Computed values

1. Ni4CuRhAl8 (Cmmm): r2SCAN meta-GGA mean distance from Rh to its 14 nearest neighbours 2.674 Å
2. RuCo2Ni2RhAl6 (Pmm2): r2SCAN meta-GGA mean distance from Rh to its 14 nearest neighbours 2.712 Å
3. RuRh3Al8 (Immm): r2SCAN meta-GGA mean distance from Rh to its 14 nearest neighbours 2.800 Å
4. IrRhPt4Al8 (P2/m): r2SCAN meta-GGA mean distance from Rh to its 14 nearest neighbours 2.770 Å, mean distance from Ir to its 14 nearest neighbours 2.772 Å